Calculated properties

bare α-quartz SiO2(0001), closed by siloxane bridges, Al atom (bonded to 2 C and Cl, and to O of the surface) of intact adsorbed AlMe2Cl, coverage 0.70 per nm² / r2SCAN+rVV10 / shortest bond length Al-C: 1.94 Å / longest bond length Al-C: 1.95 Å / bond length Al-Cl: 2.14 Å / bond length Al-O (to the surface): 2.25 Å / height above the adsorbate-free surface's top heavy atom: 2.3 Å
hydroxylated α-Al2O3(0001), with 15.3 bridging OH per nm², Al atom (in a molecule with no bond to the surface; bonded to 3 C) of intact adsorbed Al2Me6, coverage 0.73 per nm² / r2SCAN+rVV10 (remark: partly dissociated, with a bond stretched by over 18%) / shortest bond length Al-C: 1.96 Å / longest bond length Al-C: 1.99 Å / height above the adsorbate-free surface's top heavy atom: 3.9 Å